Simulation summary

compound, space group, system, functional, remark, result
stannite CdCu2GeTe4, -, -, HSE06, doubtful, calculated maximum bandgap in the neighbourhood of the Fermi energy 0.686 eV
Heusler Co2MnSi, "Fm-3m, no. 225", "substitutional ruthenium impurity at the manganese site (Ru_Mn), on 1 of 8 sublattice sites", r2SCAN, -, DOS within ~0.4 eV of EF 0.268 states/eV per atom; spin polarization around the Fermi energy 88.32 %; cell spin magnetic moment 41 Bohr magnetons; largest on-site spin moment 3.236 Bohr magnetons